## amorphous oxide with a metal composition of In:Ga:Zn = 1:4:1, O atom (bonded to 3 Ga; 3.17 Å from the defect) at an O vacancy holding one H (charge -1; as H on metal; the missing O was bonded to 3 Ga; nearest metals Ga at 1.5 Å, Ga at 1.6 Å, Ga at 2.1 Å, Ga at 2.7 Å and Ga at 3.4 Å)
LAK on r2SCAN geometries results
remark: such values missed their lab check; a learned potential made the glass; metals trap two of the electrons, and in HSE06 such forms are almost never as stable as charge +1; the sign means little, as η is near 1
electric quadrupole coupling constant C_Q of the O-17 nucleus: 4.10 MHz